Calculated properties

compound & symmetry & system & theory & remark & result \\
\hline
AlN & - & S_N–Zr_Al pair, charge 0, spin 1, about C3v symmetry, nucleus: N with 3 Al at 1.83 to 1.87 Å and 1 Zr at 2.12 Å, 2.12 Å from the atom with the most spin, mean of 3 alike & PBEsol on HSE06 geometries & - & isotropic ¹⁴N hyperfine coupling a -1.10 MHz; axial ¹⁴N hyperfine coupling b (A∥ = a + 2b) 1.17 MHz; quadrupole coupling eQVzz/h of ¹⁴N -0.85 MHz; net spin on the atom (in its Voronoi cell) 0.067 electrons \\
BN & F-43m & Cr on B's site, charge -2, spin 5/2, about Td symmetry, nucleus: N with 3 B at 1.48 Å and 1 Cr at 1.88 Å, 1.88 Å from the atom with the most spin, mean of 4 alike & r2SCAN on HSE06 geometries & in a test radical the isotropic part was over 25% off the all-electron value & isotropic ¹⁴N hyperfine coupling a -1.41 MHz; axial ¹⁴N hyperfine coupling b (A∥ = a + 2b) 0.38 MHz \\
wurtzite GaN & P63mc & Sc on Ga's site next to a vacancy of Ga, charge 0, spin 3/2, about Cs symmetry, nucleus: N with 3 Ga at 1.92 to 1.94 Å, with the most spin, mean of 2 alike & PBEsol on HSE06 geometries & - & isotropic ¹⁴N hyperfine coupling a 8.32 MHz; axial ¹⁴N hyperfine coupling b (A∥ = a + 2b) 9.91 MHz; quadrupole coupling eQVzz/h of ¹⁴N 2.59 MHz; net spin on the atom (in its Voronoi cell) 0.666 electrons \\
β-Si3N4 & P63/m & Mg on Si's site next to Ti on Si's site, charge -1, spin 1/2, about C1 symmetry, nucleus: N with 3 Si at 1.73 to 1.77 Å, 2.85 Å from the atom with the most spin & r2SCAN on HSE06 geometries & in a test radical the isotropic part was over 25% off the all-electron value & isotropic ¹⁴N hyperfine coupling a 7.55 MHz; axial ¹⁴N hyperfine coupling b (A∥ = a + 2b) 5.23 MHz \\